Calculated properties

Task: estimate the DFT (PBEsol) result for CdInGaSe2Te2 (#5) (remark: without LO-TO splitting).
Answer: ω_max(Γ) 235 cm⁻¹

Q: What does PET-OMat-S (machine-learned potential) give for NbMo2Si6 (#21) (remark: without LO-TO splitting)?
A: The ω_max(Γ) is 415 cm⁻¹.

Task: estimate the DFT (PBEsol) result for BaCu2GeS4 (P3121) (-0.8% biaxial strain in the (0001) plane) (remark: without LO-TO splitting).
Answer: ω_max(Γ) 389 cm⁻¹

Q: What does r2SCAN meta-GGA give for CaAlAs (#139) (remark: without LO-TO splitting)?
A: The ω_max(Γ) is 262 cm⁻¹.

Task: estimate the DFT (PBEsol) result for MgInZr8Ag2 (#139) (on the lattice of MgInZr8Cu2) (remark: without LO-TO splitting).
Answer: ω_max(Γ) 279 cm⁻¹

Q: What does MACE-MPA-0 (machine-learned potential) give for W2VMo (#225) (remark: without LO-TO splitting)?
A: The ω_max(Γ) is 273 cm⁻¹.

Task: estimate the rVV10 result for sulphur (S) (#63) (at 2 GPa) (remark: without LO-TO splitting).
Answer: ω_max(Γ) 704 cm⁻¹
When S (orthorhombic (rhombic), Fddd) at ambient pressure is measured, the highest zone-centre phonon is 477 cm⁻¹ (100 K, Raman-active Ag internal mode, Raman scattering).

Task: estimate the r2SCAN meta-GGA result for Sr5CaAg4Zn2 (C2/m) (remark: without LO-TO splitting).
Answer: ω_max(Γ) 154 cm⁻¹

Q: What does PET-OMat-S+D3(BJ) (machine-learned potential) give for Cd2Zn3S2Te3 (#160) (+0.8% biaxial strain in the (0001) plane) (remark: without LO-TO splitting)?
A: The ω_max(Γ) is 308 cm⁻¹.

Task: estimate the Stillinger-Weber (force field) result for ZnHgS2 (#156) (remark: without LO-TO splitting).
Answer: ω_max(Γ) 450 cm⁻¹

Q: What does PET-MAD-S 1.6 (machine-learned potential) give for TaNbPt2 (#12) (+1.6% biaxial strain in the (001) plane) (remark: without LO-TO splitting)?
A: The ω_max(Γ) is 236 cm⁻¹.

Q: What does PET-OMat-S (machine-learned potential) give for BaAu2Sb2 (#11) (remark: without LO-TO splitting)?
A: The ω_max(Γ) is 147 cm⁻¹.

Q: What does DFT (PBEsol) give for SrGeCl (#166) (remark: without LO-TO splitting)?
A: The ω_max(Γ) is 217 cm⁻¹.

Task: estimate the r2SCAN meta-GGA result for AuGeAs2 (#12) (+2% biaxial strain in the (100) plane) (remark: without LO-TO splitting).
Answer: ω_max(Γ) 250 cm⁻¹

Task: estimate the r2SCAN+rVV10 result for Hf2ZrSe4Te2 (#156) (at 2 GPa) (remark: without LO-TO splitting).
Answer: ω_max(Γ) 258 cm⁻¹

Task: estimate the r2SCAN meta-GGA result for Hf3TiIn (Imm2) (+3% uniaxial strain along [100], other dimensions held) (remark: without LO-TO splitting).
Answer: ω_max(Γ) 212 cm⁻¹